At the PBEsol level, Ni₄Co₂Fe (R3m) shows a magnetic moment per atom of 1.19 μB/atom. At the vdW-DF-C09 level, RuYO₃(1 0 0) surface (Pnma) (d_slab = 5.8 Å) shows a magnetic moment per atom of 0.01 μB/atom.